| Crystal | Space group | Functional | Remark | Result | experimental value |
|---|---|---|---|---|---|
| Tb5Pd2Sb | I4/mcm | r2SCAN | 4f moments left out | net spin moment 0.0 μB per atom | - |
| michenerite (BiPdTe) | - | r²SCAN+rVV10 | - | density ρ 9.84 g/cm³; decomposition energy (negative if stable) -38 meV per atom; cohesive energy 3.53 eV/atom; total density of states (TDOS) at EF 0.46 per eV per atom | density = 10 g/cm³ (michenerite, calculated from X-ray cell) |